{"compound": "NiPdCuSn", "space_group": "I-4m2", "method": "DFT-r2SCAN", "calculated band gap with SOC [eV]": 0.00}
{"compound": "Ba4Pt", "space_group": "P2/m", "method": "r2SCAN+rVV10", "calculated band gap with SOC [eV]": 0.00}
{"compound": "Hf2In3", "space_group": "P4/m", "method": "DFT-r2SCAN", "calculated band gap with SOC [eV]": 0.00}
{"compound": "ordered Ti2Te2.5S0.5", "space_group": "C2/m", "method": "DFT-r2SCAN", "calculated band gap with SOC [eV]": 0.00}
{"compound": "La2SnSe", "space_group": "I41/amd", "method": "DFT-HSE06", "calculated band gap with SOC [eV]": 0.00}
{"compound": "La2IrPd3Ge4", "space_group": "P-4m2", "method": "DFT-r2SCAN", "calculated band gap with SOC [eV]": 0.00}
{"compound": "Zr2TiAu", "space_group": "P42/mmc", "method": "DFT-r2SCAN", "calculated band gap with SOC [eV]": 0.00}
{"compound": "Cs2Cu2IrO6", "space_group": "R-3m", "method": "DFT-r2SCAN", "calculated band gap with SOC [eV]": 0.00}
{"compound": "Sr3Pt4Ge2", "space_group": "C2/m", "method": "DFT-r2SCAN", "calculated band gap with SOC [eV]": 0.00}
{"compound": "Heusler Co2TiSn", "method": "DFT-r2SCAN", "calculated band gap with SOC [eV]": 0.00}
{"compound": "Mg2Ir5B2P", "space_group": "P4/mbm", "method": "DFT-r2SCAN", "calculated band gap with SOC [eV]": 0.00}
{"compound": "K4CaU3S12", "space_group": "Im-3m", "method": "DFT-HSE06", "calculated band gap with SOC [eV]": 0.82}
{"compound": "WSb2S", "space_group": "C2/m", "method": "DFT-HSE06", "calculated band gap with SOC [eV]": 0.00}
{"compound": "HfZr2Fe2Pd2As4", "space_group": "Pm", "method": "DFT-r2SCAN", "calculated band gap with SOC [eV]": 0.00}
{"compound": "PtGeO4", "space_group": "Cmmm", "method": "DFT-r2SCAN", "calculated band gap with SOC [eV]": 0.43}
{"compound": "Cs2Pd2ThTe4", "space_group": "C2/m", "method": "DFT-HSE06", "calculated band gap with SOC [eV]": 0.00}
{"compound": "La5IrAu2", "space_group": "Pbam", "method": "DFT-r2SCAN", "calculated band gap with SOC [eV]": 0.00}
{"compound": "Nb8RhSi2Sb4", "space_group": "I-42m", "method": "DFT-r2SCAN", "calculated band gap with SOC [eV]": 0.00}
{"compound": "V4WMn3", "space_group": "P4/mmm", "method": "DFT-r2SCAN", "calculated band gap with SOC [eV]": 0.00}
{"compound": "BaPbI", "space_group": "R-3m", "method": "DFT-HSE06", "calculated band gap with SOC [eV]": 0.21}
{"compound": "La2PtAg3", "space_group": "Pmm2", "method": "DFT-r2SCAN", "calculated band gap with SOC [eV]": 0.00}
{"compound": "BiS", "space_group": "Cm", "method": "DFT-HSE06", "calculated band gap with SOC [eV]": 0.00}
{"compound": "Y5AsTe5", "space_group": "C2/m", "method": "DFT-HSE06", "calculated band gap with SOC [eV]": 0.00}
{"compound": "YbCd2", "space_group": "P63/mmc", "method": "DFT-r2SCAN", "calculated band gap with SOC [eV]": 0.00}